[PBEsol on HSE06 geometries] diamond-cubic germanium (No. 227), V_Ge–F_i center, at the measured lattice, charge 0, spin 1/2, about Cs symmetry, nucleus: Ge with 3 Ge at 2.43 to 2.46 Å and 1 F at 2.80 Å, with the most spin (remark: sensitive to the k-mesh; the isotropic part lacks core polarization): isotropic hyperfine coupling A_iso of the ⁷³Ge nucleus = -155 MHz, ⁷³Ge anisotropic hf coupling A_aniso (A∥ = A_iso + 2A_aniso) = -17.6 MHz
[PBEsol on HSE06 geometries] rutile GeO2 (P42/mnm), N on O's site next to N on O's site, charge -1, spin 1/2, about C1 symmetry, nucleus: Ge with 2 N at 1.83 to 1.91 Å and 4 O at 1.89 to 2.00 Å, 1.91 Å from the atom with the most spin (remark: the isotropic part lacks core polarization): isotropic hyperfine coupling A_iso of the ⁷³Ge nucleus = 16.2 MHz, ⁷³Ge anisotropic hf coupling A_aniso (A∥ = A_iso + 2A_aniso) = 0.36 MHz
[r²SCAN on HSE06 geometries] zincblende Si0.5Ge0.5 (No. 216), Cr_Si, an ordered alloy, charge -1, spin 3/2, about C3v symmetry, nucleus: Ge with 3 Si at 2.36 to 2.37 Å and 1 Cr at 2.45 Å, 2.45 Å from the atom with the most spin (remark: may be spin-contaminated; the isotropic part lacks core polarization): isotropic hyperfine coupling A_iso of the ⁷³Ge nucleus = 14.4 MHz, ⁷³Ge anisotropic hf coupling A_aniso (A∥ = A_iso + 2A_aniso) = 0.13 MHz
[DD-PBE0 on HSE06 geometries] wurtzite aluminum nitride (No. 186), Ge_Al–V_N center, charge -3, spin 1/2, about Cs symmetry, nucleus: Ge with 3 Al at 2.34 to 2.37 Å, part of the defect and with the most spin (remark: the isotropic part lacks core polarization): isotropic hyperfine coupling A_iso of the ⁷³Ge nucleus = -368 MHz, ⁷³Ge anisotropic hf coupling A_aniso (A∥ = A_iso + 2A_aniso) = -15.5 MHz